DFT results

| compound | symmetry | system | theory | remark | magnetic moment per atom [μ_B/atom] |
|---|---|---|---|---|---|
| cesium manganese bromide (CsMnBr3) | P6_3/mmc | - | PBEsol+SOC | not the ground state | 1.00 |
| Sn3VSSe7 | Cm | sheet, 1 layer | rVV10 | - | 0.05 |
| nickel vanadium oxide (NiV2O6) | C2/c | (001) facet, 10.6 Å film | DFT (PBEsol) | - | 0.22 |
| intermetallic Fe2Co2Ni | I4mm | (100) facet, 6.1 Å film | HSEsol | doubtful: the run may have ended in a false, metastable or unconverged electronic or spin state | 2.18 |
| intermetallic Co2Pt2Ni3 | C2/m | (100) facet, 12.0 Å film | HSE12s | doubtful: the run may have ended in a false, metastable or unconverged electronic or spin state | 1.16 |
| tetragonal MoO2 | - | (101) facet, 10.4 Å film | DFT (PBEsol) | - | 0.60 |
| Mn3SiC | I4/mcm | - | hybrid DFT (HSE06) | - | 1.68 |
| intermetallic Ta3Nb2Fe | Cmmm | (100) facet, 9.0 Å film | hybrid DFT (HSE06) | - | 0.26 |
| chromium boride (CrB) | Cmcm | (100) facet, 7.2 Å film | r²SCAN+SOC | doubtful | 0.47 |
| intermetallic MnCo2PtNi4 | P-4m2 | - | DFT (r2SCAN) | - | 1.30 |
| Ni5Hg | Cmmm | - | DFT (r2SCAN) | doubtful | 0.49 |
| intermetallic VCo5 | Cmmm | - | SCAN+rVV10 | doubtful | 1.06 |
| TaCo2Ga | Fm-3m | (110) surface, 8.3 Å film | DFT (LDA) | doubtful | 0.00 |
| orthorhombic perovskite CoNaF3 | - | (001) facet, 10.7 Å film | hybrid DFT (HSE06) | not the ground state | 0.60 |
| iron iridium boride (FeIrB) | - | (100) film, about 8 Å thick (on the ordered crystal's own axes) | DFT (PBEsol) | - | 0.83 |
| manganese iron fluoride (MnFe2F8) | I-42m | - | DFT (r2SCAN) | not the ground state | 1.36 |
| U2SbN2 | I4/mmm | (101) facet, 7.3 Å film | DFT (r2SCAN) | - | 0.60 |
| RbCoBiCl6 | P312 | (11-20) surface, 6.7 Å film | hybrid DFT (HSE06) | - | 0.33 |
| FePd2O6 | P-31m | sheet, 3 layers | DFT (r2SCAN) | - | 0.44 |
| HfRhCoGa | F-43m | (110) surface, 4.3 Å film | DFT (r2SCAN) | - | 0.17 |
| GdAl2Si2 | P-3m1 | (11-20) surface, 6.3 Å film | hybrid DFT (HSE06) | - | 1.44 |
| intermetallic CoNi4Cu3 | P3m1 | (11-20) facet, 4.9 Å film | SOGGA | - | 0.54 |
| Fe2O3 | - | (100) film, about 10 Å thick, with Al for the outermost Fe | DFT (PBEsol) | - | 0.27 |
| titanium chromium chloride (TiCrCl6) | - | sheet | DFT (PBEsol) | - | 0.50 |
| intermetallic Ti3In2 | - | (10-11) film, about 8 Å thick ({411} on the underlying cubic axes) | DFT (r2SCAN) | - | 0.65 |
| titanium manganese sulfide (TiMnS4) | P2/m | sheet, 1 layer | rVV10 | - | 0.49 |
| lithium nickel oxide (Li2NiO2) | P-3m1 | (0001) facet, 9.9 Å film | DFT (PBEsol) | - | 0.40 |
| potassium manganese rhenium fluoride (K2MnReF12) | R-3m | - | DFT (r2SCAN) | - | 0.25 |
| holmium vanadium oxide (HoVO4) | I4_1/a | - | HSE12s | - | 0.67 |
| EuHg3 | - | (0001) film, about 8 Å thick, with Cd for the outermost Eu | DFT (r2SCAN) | - | 0.67 |
| chromium arsenide (Cr2As) | P4/nmm | (001) facet, 18.7 Å film | DFT (PBEsol) | doubtful | 0.35 |
| vanadium tin oxide (VSn2O6) | C2/m | - | hybrid DFT (HSE06) | - | 0.11 |